DFT results

When Cd-substituted wurtzite ZnO (33.3% cation-site substitution) (stress-free, one quasi-random Zn32Cd16O48 cell, lowest unconstrained path found for polarization reversal in 48 formula units) is calculated with GGA-PBEsol (remark: not checked against measurements), the switching barrier is 50.5 meV per formula unit. We ran r²SCAN on Mg incorporated on the Si sublattice in beta-silicon nitride in P63/m, no. 176 and found that its distance from the Mg atom to its nearest neighbour, N (charge -1) is 1.92 Å, its displacement of the Mg atom from the lattice site (charge -1) is 0.09 Å, its distance from the Mg atom to its nearest neighbour, N (charge -2) is 1.94 Å and its displacement of the Mg atom from the lattice site (charge -2) is 0.07 Å. We ran GGA-PBEsol on In-substituted wurtzite Al0.67Sc0.33N (2.08% cation-site substitution) (stress-free, one quasi-random Al31Sc16InN48 cell, uniform polarization reversal through the layered hexagonal structure) (remark: the same calculation in r2SCAN+rVV10 missed its lab check; real films switch at far lower fields) and found that its intrinsic coercive field from the path's steepest slope (forward) is 9.2 MV/cm and its intrinsic coercive field from the path's steepest slope (backward) is 9.1 MV/cm. When gaseous Sn(OH)(dmap) (name: (1-dimethylamino-2-propoxo)(hydroxo)tin) is calculated with ωB97M-V//ωB97X-D3(BJ), the change in the cation's energy on relaxing from the neutral's geometry is -0.46 eV. We ran rev-vdW-DF2 on CH2 adsorbed on Al-terminated γ-TiAl(110) and found that its shortest bond from adsorbate C to surface Al is 2.17 Å, its shortest bond from adsorbate C to surface Ti is 2.27 Å, its shortest bond from adsorbate H to surface Ti is 2.05 Å and its longest C-H bond length within the adsorbate is 1.14 Å. When a Si vacancy defect in zircon-type hafnium silicate (net spin 1 μB at charge -1 and 2 μB at charge -2, in a metastable form at charge -2) is calculated with r²SCAN (remark: one charge is never the lowest (negative U); a lower electronic state was found; such energies were too low in their lab check), the vertical photoionization energy (electron release from charge -2) is 1.90 eV and the vertical emission energy if radiative (hole capture at charge -2) is 4.10 eV. We ran HSE06 (relaxed in HSE06) on amorphous In-Zn-O (In:Zn = 1:5) containing one interstitial O2 molecule (at a site beside a void where it rests at charge 0 as a triplet O2 molecule, with O bonded to no metal, and O bonded to Zn at 2.34 Å, Fermi level at the conduction band minimum, against O2 gas) (remark: a learned potential made the glass; not checked against measurements, and a related check on crystals missed; without dispersion; one site in one model; includes a lasting rearrangement of the glass) and found that its formation energy (charge 0) is 1.38 eV, its formation energy (charge -1) is 0.25 eV and its formation energy (charge -2) is 0.67 eV. We ran r2SCAN+rVV10 on a free-standing rock-salt (Fm-3m) MgO(100) slab with 8 cation layers (2×2 cell, with 4 HF taken up on each face per 35 Å² cell) (remark: not checked against measurements; it may have no barrier to the lower form; only metastable) and found that its surface energy (mean of both faces, relative to the crystal and free HF at 0 K) is -1.45 J/m2, its energy relative to the bulk rock salt (Fm-3m) phase and free HF at 0 K is -198.8 meV per cation, its energy change from the bare film (per HF taken up, negative if favorable) is -1.498 eV and its energy above the lowest structure found for this film is 62 meV per cation. We ran PBE0-D3(BJ)//ωB97X-D3(BJ) on gaseous Ir(thd) (name: (2,2,6,6-tetramethyl-3,5-heptanedionato)iridium) (remark: not checked against measurements) and found that its vertical ionization energy is 6.61 eV, its adiabatic ionization energy is 6.59 eV and its vertical electron affinity is 0.43 eV. We ran ωB97M-V//ωB97X-D3(BJ) on the gas-phase dissociation C2F5Br → CF2BrCF2 + F (parent molecule: bromopentafluoroethane) (remark: not checked against measurements) and found that its bond dissociation energy at 0 K is 5.29 eV. When an H atom (of a hydroxyl; nearest O at 1.003 and 1.65 Å; its O has Ga at 1.90 Å (which has 4 O), Ga at 1.98 Å (3 O)) at interstitial H (charge -1; as a hydroxyl; nearest metals Ga at 2.5 Å, Ga at 2.7 Å, In at 2.8 Å, In at 3.0 Å and Ga at 3.2 Å) in amorphous In-Ga-Zn oxide (In:Ga:Zn = 2:3:1) is calculated with r²SCAN (remark: such values missed their lab check, which had only other elements; a learned potential made the glass; it may ionize in a larger cell; metals trap two of the electrons, and in HSE06 such forms are almost never as stable as charge +1), the quadrupole coupling C_Q of ²H is 0.192 MHz and the field-gradient asymmetry η is 0.07. We ran RPBE//rev-vdW-DF2 on Zn(C2H5) adsorbed on Ir(111) (remark: the same calculation in rev-vdW-DF2 missed its lab check) and found that its formation energy (against Zn(s), CH4(g) and H2(g)) is 0.81 eV.